First-principles data

Task: estimate the r2SCAN result for a pair made of a vacancy on the Hf sublattice and a vacancy on the O sublattice in monoclinic hafnium(IV) oxide in P21/c, #14 (remark: v_Hf–v_O(-4) may not be converged; v_Hf–v_O(-5) may not be converged; at or just beyond a band edge in HSE06).
Answer: transition level above valence band (-4/-5) 5.02 eV

Q: What does r2SCAN with HSE06 band edges give for C-site Ca in 4H-carborundum in P63mc, #186 (2b site (1/3, 2/3, 0.44))?
A: The transition level above valence band (+4/+3) is 0.41 eV, the transition level below conduction band (+4/+3) is 2.73 eV, the transition level above valence band (+3/+2) is 1.06 eV, the transition level below conduction band (+3/+2) is 2.08 eV, the transition level above valence band (0/-1) is 2.75 eV and the transition level below conduction band (0/-1) is 0.40 eV.

Q: What does HSE06 give for a Hg interstitial in Hg2GeO4 in Fddd, #70 (remark: further charges may be stable)?
A: The transition level above valence band (+2/0) is 2.03 eV and the transition level below conduction band (+2/0) is 0.26 eV.

Q: What does HSE06 give for Ag vacancy in Ag3AsS4 in Pmn21 (site 4b at 0.23 0.31 0.46)?
A: The transition level above valence band (0/-1) is 0.12 eV and the transition level below conduction band (0/-1) is 1.44 eV.

Q: What does HSE06 give for a pair made of Ga-site Sc and a Ga interstitial in GaN (gallium mononitride) (remark: Sc_Ga–Ga_i(+1) has rearranged away from the named sites; the host may rearrange around Sc_Ga–Ga_i(-1))?
A: The transition level above valence band (+1/-1) is 2.98 eV and the transition level below conduction band (+1/-1) is 0.22 eV.

Task: estimate the HSE06 result for O vacancy in MgTa2O6 in Pbcn (site 8d at 0.08 0.12 0.59).
Answer: transition level above valence band (+2/+1) 4.05 eV, transition level below conduction band (+2/+1) 1.70 eV, transition level above valence band (+1/0) 4.41 eV, transition level below conduction band (+1/0) 1.35 eV, transition level above valence band (0/-1) 5.42 eV and transition level below conduction band (0/-1) 0.34 eV

Q: What does HSE06 give for P on Si's site in AgCuCdSiS4 in I-4 (remark: further charges may be stable)?
A: The transition level above valence band (+1/-1) is 1.92 eV and the transition level below conduction band (+1/-1) is 0.20 eV.

Task: estimate the r2SCAN with HSE06 band edges result for Mo-site Cr in ErMoO4Cl in C2/m, #12 (remark: further charges may be stable; 4f levels left out).
Answer: transition level above valence band (0/-1) 2.46 eV, transition level below conduction band (0/-1) 1.30 eV, transition level above valence band (-1/-2) 3.26 eV and transition level below conduction band (-1/-2) 0.50 eV